K3NiO2 (P42/mnm), (100) facet, 6.0 Å thick film by DFT-PBEsol → electronic DOS in a window of about ±0.2 eV centered on the Fermi energy 1.026 states/eV per atom, DOS spin polarization near EF -88.10 %, maximum local spin moment 0.770 μ_B
MgPtSn (P-62m), (10-10) facet, 17.2 Å thick film by hybrid DFT (HSE06) → WF 4.50 eV
YScInN3 (P4/nmm) by HISS → computed Eg (direct) 2.297 eV
ordered In0.25Al0.75P0.75Sb0.25 (R3m), (11-20) facet, 10.1 Å thick film by hybrid DFT (HSE06) → electron affinity χ 4.26 eV